monoclinic ZnTi5N6 (zinc titanium nitride) [C2/m, monoclinic], (131)-oriented surface by r2SCAN meta-GGA → surface energy σ 1.34 J m-2
orthorhombic BaGa2Sb2 (barium gallium antimonide) [Pnma, orthorhombic], (011)-oriented surface by r2SCAN+rVV10 → surface energy σ 0.59 J m-2